Simulation summary

According to rev-vdW-DF2//r²SCAN+rVV10, the reaction O-AlCl2* + N2H4 → O-AlCl(NHNH2)* + HCl (co-reactant's ligand exchange; following O-H* + AlCl3 → O-AlCl2* + HCl; the grafted Al is bonded to one O and one OH of the surface) on α-cristobalite SiO$_2$(101) with a single-silanol surface concentration of 4.9 × 10¹⁴ cm⁻² (cell area 1.63 nm²) (remark: not checked against measurements; includes a rearrangement of the surface) has a pre-reaction adsorption energy (negative = energetically favorable) of -1.18 eV.